| Compound | Case | Theory | Remark | Free energy difference at 25 °C between the two points that fix the ωB97M-V barrier (upper minus lower) [kJ mol⁻¹] |
|---|---|---|---|---|
| aqueous oxidation of the Si-H bond of Si(OSiH3)(SiH3)2-H (a cluster model of silicon's native oxide) by H2O2 | stepwise oxidation mechanism, 3 additional explicit waters, etchant concentration 1 mol/L | B3LYP-D4/C-PCM | this method missed its lab check | 120.5 |
| rupture of the Si–N linkage upon NH2O⁻ attack on Si(OH)3–NHSiH3 (a molecular model of silicon nitride) in aqueous media | with 3 extra explicit water molecules and 1 M etchant, via an associative route | B3LYP-D4/C-PCM | this method missed its lab check; ωB97M-V's Si-N barriers are far below those from measured etch rates | 75.8 |
| the aqueous cleavage of the Si-H bond of SiF3-H by HF2⁻ | 3 further explicit waters, etchant at 1 mol/L, associative path | B3LYP-D4/C-PCM | this method missed its lab check; rough, as its top isn't a saddle | 32.2 |
| aqueous cleavage of the Ga-O bond of Ga(OH)2(H2O)-OSn(OH)3 (a cluster model of an oxide of In, Ga, Zn or Sn, such as IGZO or ITO) by acid hydrolysis with H3O⁺ | 3 additional explicit water molecules, 1 M etchant, hydrolysis | B3LYP-D4/C-PCM | this method missed its lab check; the metal has fewer neighbors than in many solids, so may react far more easily than its film; the metal may hold too few waters; ωB97M-V's barriers on metals are below measured ones; forms with a further bridge, which can be much lower, were left out | 41.6 |
| cleavage of the Y–O bond by H3PO4 in water for the Y(OH)F(H2O)-OY(OH)2(H2O) cluster model of Y2O3 | 3 extra explicit H2O, [etchant] = 1 M, incoming ligand coordinates to the metal first | B3LYP-D4/C-PCM | this method missed its lab check; the vibrations don't confirm a saddle; the metal has fewer neighbors than in many solids, so may react far more easily than its film; the metal may hold too few waters; ωB97M-V's barriers on metals are below measured ones; forms with a further bridge, which can be much lower, were left out | 26.5 |
| the aqueous cleavage of the Si-O bond of Si(OH)2F-OSi(OH)3 (a cluster model of SiO2) by H2PO4⁻ | 3 further explicit waters, etchant at 1 mol/L, associative path | B3LYP-D4/C-PCM | this method missed its lab check | 58.0 |
| Si–N bond cleavage in the silicon oxynitride cluster model Si(OSiH3)2(NH2)-NHSiH3 by HF in aqueous solution | with 3 extra explicit water molecules and 1 M etchant, via an associative route | B3LYP-D4/C-PCM | this method missed its lab check; probably overstates the barrier, as another protonated group would leave first; ωB97M-V's Si-N barriers are far below those from measured etch rates | 58.7 |
| cleavage of the B–F bond of [B(OH)F2-F]⁻ by OH⁻ in water | explicit solvation by 3 extra waters, 1 molar etchant, dissociative channel | B3LYP-D4/C-PCM | this method missed its lab check; continuum solvation is poor at so high a charge | 77.9 |
| the aqueous cleavage of the Si-Cl bond of SiCl(OH)2-Cl by water | 3 further explicit waters, in pure water, associative path | B3LYP-D4/C-PCM | this method missed its lab check | 41.6 |
| aqueous In(OH)2(H2O)-OIn(OH)2(H2O) + Cl⁻ reaction (In–O cleavage, In2O3 cluster model) | 3 extra explicit H2O, [etchant] = 1 M, incoming ligand coordinates to the metal first | B3LYP-D4/C-PCM | this method missed its lab check; the metal has fewer neighbors than in many solids, so may react far more easily than its film; the metal may hold too few waters; ωB97M-V's barriers on metals are below measured ones; forms with a further bridge, which can be much lower, were left out | 37.3 |
| Si-O bond-breaking reaction between the SiON model cluster Si(NH2)2(OH)-OSiH3 and water in aqueous solution | associative pathway in pure water, 3 extra explicit H2O | B3LYP-D4/C-PCM | this method missed its lab check; probably overstates the barrier, as another protonated group would leave first | 74.4 |
| aqueous Si-O scission with OH⁻ as the etching species (SiF3-OSi(OSiH3)3 cluster for SiO2) | with 3 extra explicit water molecules and 1 M etchant, via an associative route | B3LYP-D4/C-PCM | this method missed its lab check | 67.8 |
| the aqueous oxidation of the Si-Ge bond of SiH2(GeH3)-GeH3 (a cluster model of SiGe) by H2O2 with NH3 | 3 further explicit waters, etchant at 1 mol/L, its parts already together, multistep oxidation | B3LYP-D4/C-PCM | this method missed its lab check; ωB97M-V's barriers for Ge and SiGe are far above those from measured etch rates | 88.3 |
| the aqueous cleavage of the Si-O bond of Si(OH)3-OSi(OH)3 (a cluster model of SiO2) by F⁻ | 2 further explicit waters, etchant at 1 mol/L, associative path | B3LYP-D4/C-PCM | this method missed its lab check | 74.1 |
| F⁻-induced Si–C bond scission in SiF3–CH3 (low-k SiCOH cluster model) in aqueous solution | with 2 extra explicit water molecules and 1 M etchant, via an associative route | B3LYP-D4/C-PCM | this method missed its lab check | 144.0 |
| aqueous cleavage of the Si-Si bond of SiH2-SiH2 in the ring SiH2(SiH2)3 (a cluster model of amorphous silicon) by HF | with 3 extra explicit water molecules and 1 M etchant, via an associative route | B3LYP-D4/C-PCM | this method missed its lab check | 92.6 |